Simulation summary

Calculations on hexagonal Ru7B3 (0001)/fluorite CaF2 (111) with r2SCAN+rVV10 yield a shortest interfacial contact distance of 2.16 Å and a dipole-induced potential shift at the interface of 0.913 eV. With r2SCAN+rVV10, we obtain for hexagonal Ta2GaC (0001)/hexagonal CdS (0001)A a shortest interfacial contact distance of 2.48 Å and a dipole-induced potential shift at the interface of 1.31 eV. Calculations on CsCl-type PrHg (110)/cubic BAs (110) with r2SCAN+rVV10 yield a shortest interfacial contact distance of 2.56 Å and a dipole-induced potential shift at the interface of -1.76 eV. Calculations on tetragonal MgF2 (100)/trigonal GeO2 (10-11) with r2SCAN+rVV10 yield a shortest interfacial contact distance of 1.77 Å. Calculations on fcc Ag (110)/tetragonal CuInSe2 (110) with r2SCAN+rVV10 yield a shortest interfacial contact distance of 2.61 Å and a dipole-induced potential shift at the interface of -0.636 eV. With r2SCAN+rVV10, we obtain for fcc Ag (100)/orthorhombic SrBi2Ta2O9 (100) a shortest interfacial contact distance of 2.23 Å and a dipole-induced potential shift at the interface of -1.16 eV. With r2SCAN+rVV10, we obtain for cubic Laves phase PrPt2 (110)/orthorhombic YF3 (010) a shortest interfacial contact distance of 2.40 Å and a dipole-induced potential shift at the interface of -0.771 eV. Calculations on orthorhombic ScGe2 (010)/rhombohedral GeTe (11-20) with r2SCAN+rVV10 yield a shortest interfacial contact distance of 2.44 Å and a dipole-induced potential shift at the interface of -1.59 eV. With r2SCAN+rVV10, we obtain for Im-3m Li(111) on P63/mmc MoS2(0001) a shortest interfacial contact distance of 2.41 Å and a dipole-induced potential shift at the interface of -1.87 eV. With r2SCAN+rVV10, we obtain for tetragonal TaO2 (100)/cubic HfO2 (110), coincidence cell 3 a shortest interfacial contact distance of 1.85 Å and a dipole-induced potential shift at the interface of 2.67 eV. With r2SCAN+rVV10, we obtain for B2 TbMg (100)/tetragonal WO3 (001) a shortest interfacial contact distance of 2.04 Å and a dipole-induced potential shift at the interface of -2.99 eV. With r2SCAN+rVV10, we obtain for rhombohedral Zr3O (0001)/rhombohedral Sb2Te3 (0001) a shortest interfacial contact distance of 2.79 Å and a dipole-induced potential shift at the interface of 0.0302 eV. With r2SCAN+rVV10, we obtain for monoclinic NbAs2 (20-1)/tetragonal HgCdTe2 (001) [zincblende (100)] a shortest interfacial contact distance of 2.81 Å and a dipole-induced potential shift at the interface of 0.427 eV. With r2SCAN+rVV10, we obtain for hexagonal C (0001)/cubic BeS (110) a shortest interfacial contact distance of 3.43 Å and a dipole-induced potential shift at the interface of -0.161 eV. Calculations on fcc Au (111)/tetragonal ZnCN2 (110) with r2SCAN+rVV10 yield a shortest interfacial contact distance of 2.31 Å and a dipole-induced potential shift at the interface of -0.504 eV. With r2SCAN+rVV10, we obtain for rock-salt KH (100)/cubic Si (100) a shortest interfacial contact distance of 1.66 Å and a dipole-induced potential shift at the interface of -5.03 eV. With r2SCAN+rVV10, we obtain for fcc Au (100)/tetragonal BaHfN2 (001) a shortest interfacial contact distance of 3.61 Å and a dipole-induced potential shift at the interface of 3.06 eV. Calculations on hexagonal Mg (0001)/cubic BaF2 (111) with r2SCAN+rVV10 yield a shortest interfacial contact distance of 2.07 Å and a dipole-induced potential shift at the interface of 1.95 eV. Calculations on half-Heusler ZrCoBi (110)/cuprite Cu2O (110) with r2SCAN+rVV10 yield a shortest interfacial contact distance of 2.13 Å and a dipole-induced potential shift at the interface of 0.483 eV. With r2SCAN+rVV10, we obtain for orthorhombic Pb3O4 (100)/cubic SiC2N4 (110) a shortest interfacial contact distance of 1.62 Å and a dipole-induced potential shift at the interface of 0.217 eV. With r2SCAN+rVV10, we obtain for hexagonal TaB2 (10-11)/orthorhombic PdSe2 (001) a shortest interfacial contact distance of 2.02 Å and a dipole-induced potential shift at the interface of -0.358 eV. With r2SCAN+rVV10, we obtain for orthorhombic LaRh (010)/β-BeO2H2 (001) a shortest interfacial contact distance of 2.30 Å and a dipole-induced potential shift at the interface of -0.00310 eV. Calculations on tetragonal SrAu2O4 (110)/SiO2 (101) (I-42d) with r2SCAN+rVV10 yield a shortest interfacial contact distance of 1.60 Å. Calculations on P6422 TaSi2(10-10) on P4/nmm LaCuOS(102) with r2SCAN+rVV10 yield a shortest interfacial contact distance of 1.91 Å and a dipole-induced potential shift at the interface of 0.216 eV. With r2SCAN+rVV10, we obtain for cubic Nb3Sn (100)/orthorhombic GeAsSe (001) a shortest interfacial contact distance of 2.52 Å and a dipole-induced potential shift at the interface of -1.81 eV. With r2SCAN+rVV10, we obtain for orthorhombic BaAu2P4 (001)/rock-salt LuN (100) a shortest interfacial contact distance of 1.75 Å. Calculations on hexagonal Zr (10-10)/monoclinic ZnV2O6 (001) with r2SCAN+rVV10 yield a shortest interfacial contact distance of 2.02 Å and a dipole-induced potential shift at the interface of -0.820 eV. Calculations on tetragonal TiAl (101)/ferroelectric orthorhombic ZrO2 (110), coincidence cell 2 with r2SCAN+rVV10 yield a shortest interfacial contact distance of 1.90 Å and a dipole-induced potential shift at the interface of 1.74 eV. With r2SCAN+rVV10, we obtain for orthorhombic NiSi (001)/anti-Ruddlesden-Popper Ca4P2O (001) a shortest interfacial contact distance of 2.31 Å and a dipole-induced potential shift at the interface of 2.29 eV. Calculations on tetragonal SrNb4O6 (001)/rhombohedral Bi2Se3 (0001) with r2SCAN+rVV10 yield a shortest interfacial contact distance of 3.06 Å and a dipole-induced potential shift at the interface of -2.99 eV. With r2SCAN+rVV10, we obtain for cubic NiMnSb (100)/tetragonal SnF4 (001) a shortest interfacial contact distance of 1.94 Å and a dipole-induced potential shift at the interface of -3.11 eV. With r2SCAN+rVV10, we obtain for hexagonal Re (0001)/rhombohedral NdAlO3 (10-14), coincidence cell 3 a shortest interfacial contact distance of 2.05 Å and a dipole-induced potential shift at the interface of 0.997 eV.